compound, symmetry, case, functional, remark, result
Co, #194, "(0001) cleavage with Ca replacing Co atoms at the fracture plane, 1 Ca per 4 primitive in-plane unit cells (planar density 4.78 × 10¹⁴ cm⁻²), electrically neutral cell, fracture plane between layers initially 1.98 Å apart", r²SCAN+rVV10 on rescaled PBEsol geometries, the same calculation in PBEsol missed its lab check, "relaxed ΔW_sep per Ca atom (bulk-to-surface E_seg, negative if embrittling) -4.23 eV; relative change in relaxed work of separation with respect to the pure crystal -63.2 %"
TiAlN2, I41/amd, "Ga on Ti's site, an ordered alloy", RPBE on r²SCAN geometries, not checked against measurements, solution energy of Ga relative to bulk Ga and bulk Ti 3.54 eV
amorphous InZnO_x (In/Zn = 1/1), -, "Zn atom (bonded to 4 O at 1.91 to 2.03 Å), sample 5, generated by quenching, no defect introduced", LAK on r²SCAN geometries, such values missed their lab check; a learned potential made the glass, nuclear quadrupole coupling constant C_Q of ⁶⁷Zn 16.1 MHz
amorphous InZnO_x (In/Zn = 2/1), -, "In atom (bonded to 5 O; 3.42 Å from the defect) at interstitial H (charge -1; as H on metal; nearest metals In at 1.9 Å, In at 1.9 Å, In at 2.5 Å, In at 3.1 Å and In at 3.4 Å)", HSE06 on r²SCAN geometries, "such values missed their lab check, which had only other elements; a learned potential made the glass; the structure isn't a minimum in HSE06; usually not the lowest form at this charge; includes a lasting rearrangement of the glass", ¹¹⁵In C_Q -136 MHz
rutile SnO2, -, "Al on the Sn site, overall spin moment 2 μB when the defect charge is +1, 1 μB when it is 0", HISS + one-dimensional multiphonon theory with HSE06 coupling, "from an extrapolated curve; other routes probably dominate; such values missed their lab check badly, and real capture can be far faster", "electron trapping cross-section at 300 K, direct multiphonon mechanism, trap charge +1 before capture 8.2e-24 cm²"
bixbyite In2O3, #206, "Si on the In site next to Mg on the In site, charge +1, spin 1/2, on the In site with 6 O at a mean 2.18 Å and the In site with 6 O at a mean 2.19 Å, about C1 symmetry, nucleus: In with 6 O at 2.13 to 2.23 Å, 4.76 Å from the atom with the most spin", DFT-HSE06, "a lower, rearranged state exists; the isotropic part lacks core polarization", A(¹¹⁵In) principal value (smallest in magnitude) -12.5 MHz; A(¹¹⁵In) principal value (second largest in magnitude) -16.0 MHz; largest-magnitude principal value of the ¹¹⁵In hyperfine tensor -16.1 MHz
SiO2/Ge(001), -, O atom (bonded to 1 P at 1.61 Å and 1 Si at 1.64 Å with an angle of 140°; bonded to the added P; 0.8 Å into the amorphous SiO2 from the interface) at a Ge dangling bond (backed by two Ge and one O) with P in place of the Ge (charge 0; 0.6 Å into the Ge from the interface) in a stack, HSE06 ΔSCF, atoms' shifts narrowly missed their lab check; one small model of the interface, O 1s binding energy shift with respect to the same atom without the defect 0.91 eV
substitutional Pd on one Si site 2.7 Å below the Si-terminated IrSi(011) surface, -, unit cell with b < a < c, rev-vdW-DF2, -, z(Pd) − z(top atoms of clean surface) -2.40 Å; Pd displacement from the ideal lattice site 0.26 Å; Pd–Ir NN distance 2.60 Å; Pd–Si NN distance 2.61 Å; net charge on palladium (Bader partitioning) -0.12 e; Δr_max (host atoms) 0.54 Å